DFT results

1. Cs₂PtF₄BrCl (space group I4mm, #107): r2SCAN meta-GGA formation energy -2.05 eV/atom
2. ScBi₃S₆ (space group R-3, #148): MS1 formation energy -0.70 eV/atom
3. Mg6In8Ga (space group R-3): HSE06 hybrid DFT (remark: doubtful: it includes the strain energy of another functional's geometry) formation energy -0.03 eV/atom
4. Ba₂Au₆Tl₅In (space group Pm, #6): SevenNet-l3i5 (machine-learned potential) formation energy -0.36 eV/atom
5. Co₃PtAl₄ (space group R3, #146): r2SCAN+rVV10 formation energy -0.54 eV/atom
6. ScZrRuIr (space group F-43m, #216): OFR2 (remark: doubtful: it includes the strain energy of another functional's geometry) formation energy -0.87 eV/atom
7. BaSrMg10Ni4 (space group C2/m): DFT (PBEsol) formation energy -0.07 eV/atom
8. Cd₃Hg₂Se₅ (space group Imm2, #44): PET-MAD-S 1.6 (machine-learned potential) formation energy -0.56 eV/atom
9. KGeF₂Cl (space group P2₁/m, #11): DFT-LDA (remark: doubtful: it includes the strain energy of another functional's geometry) formation energy -2.22 eV/atom
10. ScHfZr₆ (space group Amm2, #38): DFT (PBEsol) formation energy -0.02 eV/atom
11. Rh₃Ni (space group Pmmm, #47): HSE06 hybrid DFT (remark: doubtful: it includes the strain energy of another functional's geometry) formation energy 0.09 eV/atom
12. HfTa₃Mn₂Au₁₈ (space group I4mm, #107): r2SCAN meta-GGA formation energy 0.04 eV/atom